PBEsol ΔSCF on r2SCAN+rVV10 geometries predicts that a C atom (bonded to 2 H, O and C; one of 4 alike) of intact adsorbed Si(OEt)4 on a-InGaZnO$_4$ with OH coverage of 6.9 nm⁻² (areal coverage of 0.86 per square nanometer) (remark: not checked against measurements; one small patch, and a learned potential made the glass; the surface is metastable, as it has a lower form; partly dissociated, with a bond stretched by over 18%; a bond of the surface opens) has a core-level C 1s binding-energy shift (relative to C bonded to 2 H, O and C in gaseous Si(OEt)4) of -1.11 eV.
r2SCAN+rVV10 gives a KNbO$_3$(001) thin-film capacitor (polar tetragonal P4mm phase) with TiC(001) electrodes at zero bias (short circuit) (16 cation planes thick, ending in NbO2 below and KO above, rock-salt TiC strained to fit the film, abrupt single-domain model, polarized away from the top interface) (remark: not checked against measurements; the electrode is strained by up to 8.1%) an out-of-plane strain in the film's middle (relative to the bulk at the same in-plane lattice) of -1.4 %.
transition-state theory on r2SCAN+rVV10 gives an isolated Ru adatom on Mo(110) whose top layer contains Zr at a fraction of 1/4 (remark: not checked against measurements; the added element's arrangement is assumed) a rate per path of hopping in the easiest direction (25 °C) of 5e-14 s⁻¹, a rate per path of hopping in the easiest direction (100 °C) of 7.2e-09 s⁻¹, a rate per path of hopping in the easiest direction (250 °C) of 0.0055 s⁻¹ and a rate per path of hopping in the easiest direction (400 °C) of 10 s⁻¹.
HSE06 on r2SCAN geometries predicts that one impact of a neutral 25 eV Ar atom on clean Si$_{0.5}$Ge$_{0.5}$(100) with the p(2×2) buckled-dimer reconstruction (incident along the normal, on a line that passes 0.68 Å from Ge 4.4 Å below the top and 1.25 Å from Si 5.8 Å below the top, slab at 0 K, at the moment of the greatest force on the projectile) (remark: not checked against measurements; one trajectory, not a mean) has a potential energy (relative to the slab at rest and the projectile far away) of 17.70 eV.
r2SCAN on r2SCAN+rVV10 geometries gives a surface Ta atom (bonded to 5 N, and to O of the adsorbate; 0.6 Å below the adsorbate-free surface's top heavy atom) beside intact adsorbed iPrOH on TaN(100) (cubic, clean, distorted) (areal coverage of 0.65 per square nanometer) (remark: the thin slab distorts; the surface is metastable, as it has a lower form) a Bader charge of Ta (ground state) of 1.85 e and a Bader charge of Ta (with the core hole, counting its charge) of 1.34 e.
rev-vdW-DF2 with HSE06 band edges predicts that Ge$_{Sb}$ in antimonselite (Sb$_2$Se$_3$) (Wyckoff position 4c, 6-fold coordinated by Se, mean distance 2.95 Å, elemental reservoirs) (remark: not checked against measurements) has a formation energy with Fermi level in mid gap of 0.17 eV and a most stable charge with Fermi level in mid gap of -1 e.
HSE predicts that a C dangling bond (backed by three Si) near the interface of SiO2 on the polar faces of 4H-SiC (0.8 Å into the 4H-SiC from interface 2, the C face, (000-1), of 4H-SiC against SiO2, total charge 0, reaction: among the atoms of C• + HCl, a step that breaks Cl-H and forms Si-Cl and O-H) (remark: one path at one site in one model; not checked against measurements) has a reaction energy (final less initial state) of 1.28 eV.
LC-ωPBE-D3(BJ)/SMD//B3LYP-D4 with no outer waters gives the reaction [RuOF$_4$(H$_2$O)] + HF ⇌ [RuOF$_4$(HF)] + H$_2$O in aqueous solution (remark: not checked against measurements, and ωB97M-V/SMD's mean absolute error on binding constants is 8.1 log units) a log10 of the equilibrium constant at 25 °C of -9.3.
r²SCAN predicts that a Ga atom (bonded to 4 O; 3.81 Å from the defect) at an O vacancy holding two H (charge +2; as one H on metal and a hydroxyl; the missing O was bonded to 3 Ga; nearest metals Ga at 1.8 Å, Ga at 1.9 Å, Ga at 2.4 Å, Ga at 3.1 Å and Ga at 3.5 Å) in amorphous Ga2O3 (remark: not checked against measurements; a learned potential made the glass; without the cell's charged background, about 0.2 eV higher per unit of positive charge; with the core hole its sign may differ) has an initial-state Ga 1s binding-energy shift (relative to its element's mean in the defect-free film) of -0.27 eV and an initial-state Ga 1s binding-energy shift (relative to the same atom without the defect) of -0.09 eV.
ωB97M-V/SMD//B3LYP-D4 predicts that the third transition state in the aqueous cleavage of the Si-N bond of SiF3-NHSiH3 (a cluster model of silicon nitride) by water (3 further explicit waters, in pure water, associative path; at this point: H transfer) has a Si-N Wiberg bond order (bond to the leaving group) of 0.62, an intrinsic atomic orbital charge on the central Si of 1.98 e and an intrinsic atomic orbital charge on the leaving N of -1.09 e.
PBEsol ΔSCF on r2SCAN geometries gives B$_{i}$ in baddeleyite-type HfO$_2$ (charge +3, atom: O with 1 B at 1.43 Å and 3 Hf at 2.18 to 2.32 Å, 1.4 Å from the defect) (remark: such values missed their lab check) a core-level O 1s binding-energy shift (relative to the same site in the perfect crystal) of 2.15 eV and a core-level O 1s binding-energy shift (relative to the mean over O's sites in the perfect crystal) of 1.91 eV.
HSE06 on r2SCAN geometries predicts that an O atom (neighbours Ga at 1.82 Å (which has 4 O), Ga at 1.89 Å (3 O), Zn at 2.22 Å (4 O), Zn at 2.35 Å (4 O); 3.77 Å from the defect) at an O vacancy holding one H (charge 0; as H on metal; the missing O was bonded to 2 Ga and 1 Zn; nearest metals Ga at 1.9 Å, Ga at 2.0 Å, Ga at 2.5 Å, Zn at 2.5 Å and Zn at 3.1 Å) in amorphous Ga-Zn oxide (Ga:Zn = 1:5) (remark: a learned potential made the glass; this form is never the stable one in HSE06) has a net s spin on the atom (in its PAW sphere) of 0.003 electrons and a net p spin on the atom (in its PAW sphere) of 0.061 electrons.